According to HSE06, monoclinic AuNaSe2Sn (space group P2/c) has a calculated smallest direct gap of 2.180 eV. At the CAM-B3LYP level, WTe2 (space group P-6m2) shows a calculated smallest direct gap of 3.615 eV. At the HSE06 level, monoclinic Br2CdClCs (space group P2_1/m) shows a calculated smallest direct gap of 4.380 eV. According to HISS+SOC, monoclinic BaS6W2 (space group C2/m) has a calculated smallest direct gap of 1.895 eV, a hole mass (harmonic mean over directions) of 0.717 m_e, a shear modulus (Hill average) of 19.35 GPa, a Young's modulus (Hill average) of 51.79 GPa, a Poisson's ratio (Hill average) of 0.338 and a longitudinal speed of sound in a polycrystal of 3.914 km/s. According to HSE06, rhombohedral Cd3Mg2S4Se (space group R3m) (+1.5% (10-10) biaxial strain, out-of-plane dimension fixed) has a calculated smallest direct gap of 1.984 eV, an energy relative to the unstrained cell of 4.416 meV/atom and a mean in-plane stress, positive in tension of 1.830 GPa. According to DD-RSH-CAM+SOC, monoclinic As4CdHgSr4 (space group Cm) has a calculated smallest direct gap of 0.883 eV. According to r2SCAN+D3(BJ)-ATM, trigonal Li2N2Ti (space group P-3m1) has a calculated smallest direct gap of 1.786 eV. According to r2SCAN+D3(BJ), rhombohedral CaHg2Te5Zn2 (space group R3m) has a calculated smallest direct gap of 0.694 eV.